DFT results

With r²SCAN, we obtain for FeGa2Al (P42/mnm) a largest site-resolved magnetic moment of 0.59 μ_B, a magnetic polarization J of 0.00 T and an energy advantage of parallel spin alignment over the best alternative arrangement of -2 meV per magnetic atom.

Calculations on triclinic La2VTe5 (P1) with r²SCAN+rVV10 yield a density of 6.71 g/cc, an energy relative to competing phases of 31 meV/atom, a cohesive energy per atom of 4.60 eV atom⁻¹ and a DOS at E_F of 0.23 per eV per atom.

Calculations on Sc3Mn2Si3 (Cmcm) with r²SCAN yield an enthalpy of formation of -0.72 eV atom⁻¹.

Calculations on monoclinic Sb3S4 (P21/m) with r²SCAN+rVV10 yield an enthalpy of formation of -0.19 eV atom⁻¹.

When Cu3P (P63cm) is measured, the formation enthalpy is -0.392 eV/atom (298 K). With r²SCAN+rVV10, we obtain for Cu3P (P63cm) (no spin) an enthalpy of formation of -0.04 eV atom⁻¹.

Calculations on Nb6Mn6Zn2GeSi3 (P-6) with r²SCAN yield a G of 93 GPa and a tensile modulus of 230 GPa.

With r²SCAN+U, we obtain for monoclinic Mg3MnFe4Mo4O16 (P2) an E(trial's own order) − E(lowest order found, collinear or not) of 3.5 meV per magnetic atom, a noncollinear stabilization energy with the crystal structure held fixed of 2.4 meV per magnetic atom, an angle between the nearest non-collinear spins of 140 deg, an energy lowering from the most stable collinear to a non-collinear spin structure of 3.5 meV per magnetic atom, an energy gain of noncoplanar order over the lowest coplanar or collinear state of 0.0 meV per magnetic atom and a ΔE = E(FM) − E(lowest order, noncollinear included) of 260 meV per magnetic atom.

Calculations on the monoclinic MnFeSi2(010) surface (P21) with r²SCAN yield a specific surface energy of 1.88 J m-2.

Calculations on triclinic CaLa2IrO6 (P-1) with r²SCAN yield a net magnetization of 0.00 μ_B/atom.

With r²SCAN+rVV10, we obtain for trigonal ScAlNb2Te6 (P-3m1) a V/N of 28.3 A^3/atom.

Calculations on orthorhombic Hf3Fe2Rh3Sn3 (Imm2) (double counting: fixed, bands: r2scan, kelvin: 600) with r²SCAN+DMFT at 600 K with a fixed double counting yield a share of the density of states projected onto magnetic ions at the poorer gap edge in dynamical mean-field theory (0 if there is no gap or a wide band sets it) of 0.00 %.

Calculations on monoclinic FeScSb2O6 (P21/c) with r²SCAN+U+rVV10 yield a V/N of 12.2 A^3/atom.